Simulation summary

At the DFT (r2SCAN) level, the O-P pair (interstitial O and P on Mo's site) in Mo [Im-3m] (pair at 1.81 Å in a cell of 108 lattice sites, no bridging host atoms, 5 Mo in the first shell of O) (remark: not checked against measurements; the interaction reaches far, so further shells and periodic images may matter) shows a binding energy (positive for attraction) of 0.772 eV.
At the DFT (r2SCAN) level, the Al-Cl pair (Al on Ru's site and Cl off-centre on a vacant Ru site) in Ru [P63/mmc] (96-site supercell, 3.08 Å apart, on lattice sites 2.65 Å apart, sharing no host neighbours, Cl beside 3 Ru) (remark: this method missed its lab check on indium's pairs in Cu and Ag; may include binding to the vacancy beside Cl; the interaction reaches far, so further shells and periodic images may matter) shows a binding energy (positive for attraction) of 0.226 eV.